Calculated properties

harmonic transition-state theory on r²SCAN+rVV10//rev-vdW-DF2 predicts that the reaction HfH(cyclo[CCHCHCHCH])Cp(NH)* → HfH(cyclo[CCHCHCHCH])(NH)* + (Cp)* on Hf/N-terminated HfN(100) (remark: the same calculation in rev-vdW-DF2 missed its lab check on barriers; the saddle has no imaginary mode on a rigid slab; the barrier may be too low, as DFT didn't follow the whole path) has a log10(kf/s⁻¹) at 200 °C of 2.8, a log10(kf/s⁻¹) at 300 °C of 4.4, a log10(kf/s⁻¹) at 400 °C of 5.6 and a log10 kb (s⁻¹ per site, unit coverages) at 300 °C of 4.1.

harmonic transition-state theory on RPBE//rev-vdW-DF2 gives the reaction Zr(MeCp)* + H* → Zr* + MeCpH* on Si-terminated ZrSi2(021) (axes c < a < b) (MeCpH: 1-methylcyclopentadiene) (remark: the path's real top is probably higher; only an estimate, as no saddle converged) a 200 °C forward rate constant per site at unit coverages, log10(k/s⁻¹) of -14.5, a 300 °C forward rate constant per site at unit coverages, log10(k/s⁻¹) of -9.9, a 400 °C forward rate constant per site at unit coverages, log10(k/s⁻¹) of -6.6 and a log10 kb (s⁻¹ per site, unit coverages) at 300 °C of 13.1.

harmonic transition-state theory on rev-vdW-DF2 predicts that the reaction Rh(C2H4)2(Cp)* → Rh(C2H4)2* + (Cp)* on Rh(111) precovered with 1.3 (Cp) per nm² (1.57 nm² cell) (remark: this method missed its lab check on clean surfaces' barriers; the path may rise further; only an estimate, as no saddle converged; may be too fast, as any rise to the separated fragments isn't counted) has a log10(kf/s⁻¹) at 200 °C of 8.5, a log10(kf/s⁻¹) at 300 °C of 9.4 and a log10(kf/s⁻¹) at 400 °C of 9.9.

harmonic transition-state theory on RPBE//rev-vdW-DF2 predicts that the reaction SiH2Cl2* → SiHCl2* + H* on Co/Si-terminated CoSi(100) precovered with 3.4 CO per nm² (1.17 nm² cell) has a log10(kf/s⁻¹) at 200 °C of 10.3, a log10(kf/s⁻¹) at 300 °C of 10.9, a log10(kf/s⁻¹) at 400 °C of 11.2, a log10 kb (s⁻¹ per site, unit coverages) at 300 °C of 12.2 and a log10 of the reactive sticking coefficient at 300 °C, neglecting site blocking by the layer of -0.6.

harmonic transition-state theory on RPBE//rev-vdW-DF2 predicts that the dissociation of CH3CHCH2* into CH3CHCH* and H* on the Si-terminated CoSi2(111) surface precovered with 16.1 Si atoms/nm² (1.12 nm² cell) (remark: the barrier may be too high, as the path starts above the reactants' lowest state) has a log10(kf/s⁻¹) at 200 °C of -0.2, a log10(kf/s⁻¹) at 300 °C of 2.4, a log10(kf/s⁻¹) at 400 °C of 4.2, a log10 kb (s⁻¹ per site, unit coverages) at 300 °C of 0.9 and a common logarithm of the reaction probability per molecule striking the surface from the gas at 300 °C of -12.0.

harmonic transition-state theory on optB88-vdW//rev-vdW-DF2 gives SiH3Cl(ads) → SiH2Cl(ads) + H(ads) on TiSi2(111) (C54 phase, Si termination, F precoverage 15.4 nm⁻²) (1.36 nm² cell) (remark: the same calculation in rev-vdW-DF2 missed its lab check on clean surfaces' barriers; the surface itself rearranges; the layer rearranges into a lower form than its reference; the layer has a lower arrangement that the search missed; the barrier may be too high, as the path starts above the reactants' lowest state; counts from the reactant's rearranged layer; the top may be too high, as its layer is in a higher form than the reactant's; may include a further rebuilding of the surface) a log10(kf/s⁻¹) at 200 °C of -12.6, a log10(kf/s⁻¹) at 300 °C of -8.6 and a log10(kf/s⁻¹) at 400 °C of -5.7.

harmonic transition-state theory on RPBE//rev-vdW-DF2 gives the reaction Ir(EtCp)(cod)* → Ir(EtCp)* + cod* on Ir(111) precovered with 3.7 NH per nm² (1.61 nm² cell, cod: 1,5-cyclooctadiene) (remark: the layer has a lower arrangement that the search missed; the search may have missed a lower arrangement of the layer; only an estimate, as no saddle converged; may be too fast, as any rise to the separated fragments isn't counted; DFT didn't follow the whole path; the reactant is unbound in this method, so this means little) a log10(kf/s⁻¹) at 200 °C of -19.3, a log10(kf/s⁻¹) at 300 °C of -13.6 and a log10(kf/s⁻¹) at 400 °C of -9.6.

harmonic transition-state theory on rev-vdW-DF2 predicts that the reaction Al(CH3CH(CH2)CH3)3Cl* → Al(CH3CH(CH2)CH3)3* + Cl* on Al-terminated NiAl(100) (remark: this method missed its lab check on barriers; no saddle was found on the path) has a log10(kf/s⁻¹) at 200 °C of 8.7, a log10(kf/s⁻¹) at 300 °C of 9.7, a log10(kf/s⁻¹) at 400 °C of 10.5 and a log10 kb (s⁻¹ per site, unit coverages) at 300 °C of 6.7.

harmonic transition-state theory on r²SCAN+rVV10//rev-vdW-DF2 gives the reaction Si3H8* → SiH3SiHSiH3* + H* on Si-terminated Mo3Si(110) precovered with 8.9 Si per nm² (1.35 nm² cell) (remark: the same calculation in rev-vdW-DF2 missed its lab check on clean surfaces' barriers; the barrier may be too low, as DFT didn't follow the whole path) a log10(kf/s⁻¹) at 200 °C of 9.7, a log10(kf/s⁻¹) at 300 °C of 10.1, a log10(kf/s⁻¹) at 400 °C of 10.3, a log10 kb (s⁻¹ per site, unit coverages) at 300 °C of -0.5 and a common logarithm of the reaction probability per molecule striking the surface from the gas at 300 °C of -1.8.

harmonic transition-state theory on r²SCAN+rVV10//rev-vdW-DF2 predicts that the reaction Ru(CH3)Cp(CO)2* → Ru(CH3)Cp(CO)* + CO* on Ru(0001) precovered with 1.9 (Cp) per nm² (1.59 nm² cell) (remark: the same calculation in rev-vdW-DF2 missed its lab check on clean surfaces' barriers; may be too fast, as any rise to the separated fragments isn't counted) has a log10(kf/s⁻¹) at 200 °C of 9.9, a log10(kf/s⁻¹) at 300 °C of 10.6, a log10(kf/s⁻¹) at 400 °C of 11.0 and a log10 of the reactive sticking coefficient at 300 °C, neglecting site blocking by the layer of 0.0.

harmonic transition-state theory on RPBE//rev-vdW-DF2 gives the reaction SiH2I2* → SiH2I* + I* on Si-terminated IrSi(011) (axes b < a < c) precovered with 7.6 Si per nm² (1.57 nm² cell) (remark: DFT didn't follow the whole path; the reactant is unbound in this method, so this means little) a log10(kf/s⁻¹) at 200 °C of 9.8, a log10(kf/s⁻¹) at 300 °C of 10.2 and a log10(kf/s⁻¹) at 400 °C of 10.5.

harmonic transition-state theory on rev-vdW-DF2 gives SiC(CH3)(NCH3)2_ads → Me-amd_ads + Si_ads on the (0001) face of Co (Me-amd: N,N'-dimethylacetamidinate) (remark: this method missed its lab check on barriers; no saddle was found on the path) a log10(kf/s⁻¹) at 200 °C of 13.0, a log10(kf/s⁻¹) at 300 °C of 13.1, a log10(kf/s⁻¹) at 400 °C of 13.1 and a log10 kb (s⁻¹ per site, unit coverages) at 300 °C of 4.3.

harmonic transition-state theory on optB88-vdW//rev-vdW-DF2 gives the WCl5* → WCl4* + Cl* step on Si-terminated t-WSi2(112) at a N(CH3)2 precoverage of 3.2 nm⁻² (1.24 nm² cell) (remark: the same calculation in rev-vdW-DF2 missed its lab check on clean surfaces' barriers; only an estimate, as no saddle converged; may be too fast, as any rise to the separated fragments isn't counted) a log10(kf/s⁻¹) at 200 °C of 10.6, a log10(kf/s⁻¹) at 300 °C of 10.9, a log10(kf/s⁻¹) at 400 °C of 11.1 and a log10 of the reactive sticking coefficient at 300 °C, neglecting site blocking by the layer of 0.0.

harmonic transition-state theory on rev-vdW-DF2 predicts that the surface reaction SiCl2(ads) → SiCl(ads) + Cl(ads) on ScSi(010) with mixed Sc/Si termination (c < a < b) (remark: this method missed its lab check on barriers; the saddle is mainly another motion than the bond's breaking) has a log10(kf/s⁻¹) at 200 °C of 12.3, a log10(kf/s⁻¹) at 300 °C of 12.3 and a log10(kf/s⁻¹) at 400 °C of 12.3.

harmonic transition-state theory on rev-vdW-DF2 gives the dissociation of adsorbed AlCl3 into adsorbed AlCl2 and Cl on Ni(111) (remark: this method missed its lab check on barriers; it probably has a faster way to split; DFT didn't follow the whole path) a log10(kf/s⁻¹) at 200 °C of 12.1, a log10(kf/s⁻¹) at 300 °C of 12.2, a log10(kf/s⁻¹) at 400 °C of 12.2, a log10 kb (s⁻¹ per site, unit coverages) at 300 °C of 10.0 and a common logarithm of the reaction probability per molecule striking the surface from the gas at 300 °C of 0.0.

harmonic transition-state theory on r²SCAN+rVV10//rev-vdW-DF2 gives the reaction Al(CH3)2Cl* → Al(CH3)2* + Cl* on Al-terminated RuAl(100) precovered with 3.1 (Cp) per nm² (1.61 nm² cell) (remark: the same calculation in rev-vdW-DF2 missed its lab check on clean surfaces' barriers; the barrier may be far too high, as the top wasn't joined to the reactant; no saddle, as the path falls straight to the products; may be too fast, as any rise to the separated fragments isn't counted) a log10(kf/s⁻¹) at 200 °C of 4.3, a log10(kf/s⁻¹) at 300 °C of 5.3 and a log10(kf/s⁻¹) at 400 °C of 5.9.